Q: What does LAK on r2SCAN geometries give for crystalline InGaZnO4 (R3m) containing 4.9×10²⁰ cm⁻³ of substitutional Nb on 4% of the Ga positions (crystal with Ga and Zn in separate layers, periodic array of neutral dopants, at the undoped r2SCAN lattice, site symmetry m, no spin-orbit coupling) (remark: not checked against measurements)?
A: The Fermi level above the conduction band edge (undoped host with as many electrons in rigid bands) is 1.107 eV and the density of states at the Fermi level (undoped host with as many electrons in rigid bands) is 1.7e+21 per eV per cm³.

Task: estimate the LAK on r2SCAN geometries result for Zn2SnO4 (P4122) with In replacing 6.25% of the Zn atoms, i.e. 1.5×10²¹ In atoms per cm³ (periodic array of neutral dopants, site beside 6 O, at the undoped r2SCAN lattice, site symmetry 2, no spin-orbit coupling) (remark: not checked against measurements; another form is close in energy, and other methods may prefer it).
Answer: Fermi level above the conduction band edge 1.363 eV

Task: estimate the HSE06 on r2SCAN geometries result for GaP (F-43m) with Si on 6.25% of the Ga sites (1.5×10²¹ cm⁻³) (periodic array of neutral dopants, at the undoped r2SCAN lattice, no spin-orbit coupling) (remark: not checked against measurements; the sampled k-points may miss some valleys).
Answer: Fermi level above the conduction band edge 0.322 eV

Task: estimate the r²SCAN result for P-doped InGaZnO4 (R3m, 11.1% of Ga sites substituted, 1.4×10²¹ cm⁻³) (crystal with Ga and Zn in separate layers, periodic array of neutral dopants, at the undoped r2SCAN lattice, site symmetry m, no spin-orbit coupling) (remark: not checked against measurements; another form is close in energy, and other methods may prefer it).
Answer: Fermi level above the conduction band edge (undoped host with as many electrons in rigid bands) 1.875 eV and density of states at the Fermi level (undoped host with as many electrons in rigid bands) 3.1e+21 per eV per cm³

Task: estimate the r²SCAN result for tellurium-doped InSb (F-43m) with a dopant concentration of 9.0×10²⁰ atoms/cm³ (6.25% of the antimony replaced) (periodic array of neutral dopants, at the undoped r2SCAN+rVV10 lattice, no spin-orbit coupling) (remark: not checked against measurements; the sampled k-points may miss some valleys).
Answer: Fermi level above the conduction band edge 1.088 eV

Task: estimate the r²SCAN result for crystalline InGaZnO4 (R3m) containing 4.9×10²⁰ cm⁻³ of substitutional Ti on 4% of the In positions (crystal with Ga and Zn in separate layers, periodic array of neutral dopants, at the undoped r2SCAN lattice, no spin-orbit coupling) (remark: not checked against measurements).
Answer: Fermi level above the conduction band edge (undoped host with as many electrons in jellium) 0.789 eV

Task: estimate the r²SCAN result for Zn2SnO4 (P4122) with F replacing 6.25% of the O atoms, i.e. 3.1×10²¹ F atoms per cm³ (periodic array of neutral dopants, site beside 3 Zn and 1 Sn, at the undoped r2SCAN lattice, site symmetry 1, no spin-orbit coupling) (remark: not checked against measurements; another form is close in energy, and other methods may prefer it; the Fermi level is uncertain).
Answer: Fermi level above the conduction band edge 1.840 eV

Q: What does HSE06 on r2SCAN geometries give for H_O-doped α-Ga2O3 (R-3c) at 2.08% O-site occupancy (1.3×10^21 cm^-3) (periodic array of neutral dopants, at the undoped r2SCAN lattice, no spin-orbit coupling) (remark: not checked against measurements; the Fermi level is uncertain)?
A: The Fermi level above the conduction band edge is 0.964 eV.

Task: estimate the r²SCAN result for Ta-doped rutile GeO2 (P42/mnm) with 2.08% of the Ge sites substituted (7.5×10²⁰ cm⁻³) (periodic array of neutral dopants, at the undoped r2SCAN lattice, no spin-orbit coupling) (remark: not checked against measurements; dopant states pin the Fermi level, so the carrier count is an estimate).
Answer: Fermi level above the conduction band edge 0.414 eV

Q: What does LAK on r2SCAN geometries give for cubic BN (F-43m) with Si on 1.56% of the B sites (1.3×10²¹ cm⁻³) (periodic array of neutral dopants, at the undoped r2SCAN lattice, no spin-orbit coupling) (remark: not checked against measurements)?
A: The Fermi level above the conduction band edge (undoped host with as many electrons in rigid bands) is 0.467 eV and the density of states at the Fermi level (undoped host with as many electrons in rigid bands) is 4.5e+21 per eV per cm³.

Q: What does TASK on r2SCAN geometries give for crystalline InGaZnO4 (R3m) containing 7.7×10²⁰ cm⁻³ of substitutional B on 6.25% of the Zn positions (crystal with Ga and Zn in separate layers, periodic array of neutral dopants, at the undoped r2SCAN lattice, site symmetry m, no spin-orbit coupling) (remark: not checked against measurements; another form is close in energy, and other methods may prefer it)?
A: The Fermi level above the conduction band edge (undoped host with as many electrons in rigid bands) is 0.918 eV and the density of states at the Fermi level (undoped host with as many electrons in rigid bands) is 1.5e+21 per eV per cm³.

Task: estimate the TASK on r2SCAN geometries result for GaN (P63mc) with Zr on 2.78% of the Ga sites (1.2×10²¹ cm⁻³) (periodic array of neutral dopants, at the undoped r2SCAN lattice, no spin-orbit coupling) (remark: not checked against measurements).
Answer: Fermi level above the conduction band edge (undoped host with as many electrons in rigid bands) 1.325 eV and density of states at the Fermi level (undoped host with as many electrons in rigid bands) 2e+21 per eV per cm³